{"formula": "Al16Ga8In7AuO48", "sg": "P2, #3", "xc": "HSE", "average volume per atom [A^3/atom]": 12}
{"formula": "Nb2S3", "sg": "P6_3/mmc, #194", "xc": "r²SCAN", "average volume per atom [A^3/atom]": 19}